Formula	Symmetry	System	Method	Density of states within about 0.4 eV of the Fermi energy [states/eV per atom]
Ti3Ru2	P4/mmm	neutral Ru-on-Ti antisite (site 2 of 4), 40-atom cell	HSE06 hybrid DFT	0.371